a-InZnO (In:Zn = 1:1), O atom (bonded to 1 In and 2 Zn at 1.92 to 2.05 Å), defect-free, melt-quenched sample 2; r²SCAN (remark: such values missed their lab check; a learned potential made the glass); quadrupole coupling C_Q of ¹⁷O 5.77 MHz; field-gradient asymmetry η 0.09